DFT results

| compound | space group | case | functional | result |
|---|---|---|---|---|
| rhombohedral Bi3SbSe6 | #160 | - | r2SCAN | theoretical minimum vertical band gap 0.273 eV |
| tetragonal N2TaZr | #123 | - | AM05 | electronic density of states near the Fermi level (within about 0.2 eV) 0.397 states/eV per atom; average Fermi velocity 9.213 10⁵ m/s |
| Sr2MgGe2O7 | P-421m | +1% uniaxial strain along [001] | r2SCAN | strain energy E_s 0.418 meV per atom; uniaxial stress (tension positive) 1.114 GPa |
| orthorhombic CMo2NTi2 | #44 | biaxial ε_∥ = -0.8%, (100) plane | PBEsol | theoretical E_g 0.00 eV |
| hexagonal AgMnP | #189 | - | PBEsol | electronic density of states near the Fermi level (within about 0.2 eV) 0.827 states/eV per atom; near-E_F spin polarization -41.97 %; maximum local spin moment 3.441 μ_B |
| orthorhombic CaO6PbV2 | #38 | - | PBE+U | maximum local spin moment 1.010 μ_B |
| monoclinic AlGa5N6 | #8 | biaxially strained by +1.6% in the (001) plane, cell otherwise fixed | PET-OMAD-S (machine-learned potential) | strain energy E_s 7.497 meV per atom; mean biaxial stress (tension positive) 6.426 GPa |
| NaCl-type AsGa | - | - | LDA | total DOS at the Fermi energy 0.552 states/eV per atom; average Fermi velocity 9.646 10⁵ m/s; energy difference ΔE with respect to the zincblende phase 277.2 meV per atom |